hexagonal KBeSb (P-6m2)
functional: MN12-L
theoretical minimum direct energy gap: 1.007 eV